At the LDA level, Ni₅Mn₂Sb (space group I4/mmm) shows a DOS within ~0.2 eV of EF of 0.695 states/eV per atom and a max. atomic spin moment ms of 2.897 μ_B.
According to HSE06, PtAl4Sn (space group P4/mmm) has a DOS within ~0.2 eV of EF of 0.206 states/eV per atom.
At the HSE06 level, BaAgAl₆ (space group P4/mmm) shows a DOS within ~0.2 eV of EF of 0.223 states/eV per atom.
At the r2SCAN+D3(BJ)-ATM level, ScAuIn₅ (space group P4/mmm) (-1% uniaxial strain along [001]) shows a DOS within ~0.2 eV of EF of 0.397 states/eV per atom, an energy relative to the unstrained structure of 0.338 meV per atom and a stress along the uniaxial loading direction (positive for tension) of -0.656 GPa.
According to WC, MoMnIr₂ (space group P4/mmm) has a DOS within ~0.2 eV of EF of 0.576 states/eV per atom, an average Fermi velocity of 5.144 10⁵ m/s, a degree of spin polarisation around EF of -13.26 % and a max. atomic spin moment ms of 1.689 μ_B.
At the vdW-DF-cx level, Ti₄AuAsP₂ (space group P6̄m2) shows a DOS within ~0.2 eV of EF of 0.831 states/eV per atom.
According to LDA, CuSiS2Se (space group C2/m) (+2.4% biaxial strain in the (001) plane) has a DOS within ~0.2 eV of EF of 0.608 states/eV per atom.
At the LDA level, Cu7Sb (space group Fm-3m) shows a DOS within ~0.2 eV of EF of 0.347 states/eV per atom.